Relaxed structures from a DFT study of perovskite BaZrO3 with 1 Ba for Zr and 1 O vacancy in 8 formula units; lowest arrangement found, stress-free

They can include metastable forms, forms that only their symmetry keeps from distorting, and reference structures, such as a clean host or a free molecule. Many lattices were held, and may come from another functional. Learned potentials proposed many of the starting structures, and made any amorphous part.

A crystal, started in the perovskite structure (9 Ba, 23 O and 7 Zr atoms), relaxed in PBEsol with the lattice free:
39
Lattice="8.4468 0.0056 -0.0073 0.0056 8.3759 -0.0248 -0.0073 -0.0249 8.4394" pbc="T T T"
O 6.319 2.009 0.001
Ba 0.036 4.265 -0.004
Ba 4.199 4.251 -0.015
O 6.073 6.396 -0.023
O 2.221 5.844 0.116
Ba 4.321 0.112 0.156
Ba 8.242 0.126 0.153
O 8.376 6.364 1.828
O 2.125 8.37 1.805
O 6.332 4.216 1.989
O 6.279 0.039 2.126
O 8.401 2.017 2.134
Zr 2.083 2.089 2.133
O 4.191 2.105 2.054
Zr 6.298 2.193 2.132
Zr 2.087 6.318 2.076
Zr 6.321 6.289 2.081
O 2.036 4.113 2.341
O 4.203 6.286 2.265
Ba 4.319 0.029 4.136
Ba 8.289 0.055 4.082
O 6.515 6.247 4.144
O 1.722 6.435 4.052
O 6.225 2.121 4.209
Ba 4.208 4.362 4.236
O 2.105 1.672 4.253
Ba 0.044 4.364 4.282
O 4.325 6.386 5.932
O 2.266 4.117 6.087
O 6.512 -0.012 6.265
O 0.004 2.046 6.286
Zr 6.298 2.084 6.322
Zr 2.108 2.256 6.288
Zr 6.302 6.305 6.33
O 4.14 1.704 6.379
O 6.076 4.109 6.376
Ba 2.033 6.879 6.41
O 8.273 5.911 6.467
O 2.029 2.074 8.389

A crystal, started in the perovskite structure (9 Ba, 23 O and 7 Zr atoms), relaxed in r2SCAN+rVV10 with the lattice free:
39
Lattice="8.4809 0.0068 -0.0049 0.0069 8.3882 -0.0174 -0.0048 -0.0174 8.4768" pbc="T T T"
O 6.338 2.027 0
O 6.193 6.387 -0.007
Ba 4.337 0.083 0.142
Ba 8.277 0.111 0.148
O 2.193 5.939 0.107
O 8.419 6.366 1.94
O 2.129 8.385 1.878
O 6.363 4.221 2.028
O 6.305 0.037 2.136
O 8.436 2.034 2.136
Zr 2.09 2.091 2.13
O 4.208 2.106 2.084
Zr 6.316 2.197 2.134
Zr 2.09 6.322 2.088
Zr 6.34 6.291 2.096
O 4.228 6.293 2.214
O 2.05 4.123 2.299
Ba 4.327 0.02 4.143
Ba 8.325 0.052 4.093
O 1.875 6.396 4.089
O 6.277 2.118 4.227
O 6.466 6.27 4.18
O 2.103 1.718 4.272
Ba 0.037 4.354 4.289
Ba 4.186 4.381 4.267
O 4.333 6.366 6.119
O 2.241 4.123 6.17
O 6.508 -0.007 6.302
O 0.007 2.019 6.327
Zr 6.321 2.087 6.346
Zr 2.11 2.259 6.322
O 4.159 1.737 6.388
O 6.15 4.12 6.393
Zr 6.336 6.316 6.354
Ba 2.033 6.972 6.425
O 8.32 5.974 6.452
O 2.053 2.035 8.424
Ba 0.021 4.264 8.449
Ba 4.188 4.28 8.427

A crystal, started in the perovskite structure (9 Ba, 23 O and 7 Zr atoms), relaxed in LDA with the lattice free:
39
Lattice="8.3757 0.0009 -0.0096 0.0011 8.3039 -0.0274 -0.0096 -0.0275 8.367" pbc="T T T"
O 6.267 1.978 -0.002
Ba 0.033 4.22 -0.006
Ba 4.162 4.207 -0.018
O 6.015 6.351 -0.026
Ba 8.175 0.113 0.142
O 2.201 5.785 0.105
Ba 4.278 0.101 0.151
O 8.307 6.312 1.803
O 2.111 8.296 1.779
O 6.286 4.178 1.949
O 4.154 2.091 2.029
O 6.222 0.035 2.114
O 8.331 1.989 2.116
Zr 2.062 2.067 2.113
Zr 6.244 2.168 2.11
Zr 6.263 6.23 2.059
Zr 2.062 6.254 2.057
O 4.164 6.224 2.246
O 2.012 4.084 2.328
O 1.697 6.385 4.024
Ba 4.275 0.021 4.098
Ba 8.219 0.046 4.052
O 6.461 6.178 4.11
O 2.089 1.65 4.215
O 6.162 2.112 4.173
Ba 4.167 4.315 4.196
Ba 0.042 4.318 4.25
O 4.277 6.329 5.87
O 2.246 4.09 6.031
O 6.463 -0.017 6.198
O 0 2.034 6.227
Zr 2.086 2.235 6.233
O 4.103 1.679 6.327
Zr 6.238 2.059 6.266
O 6.016 4.076 6.329
Zr 6.244 6.24 6.27
O 8.207 5.852 6.415
Ba 2.01 6.842 6.359
O 2.003 2.056 8.317
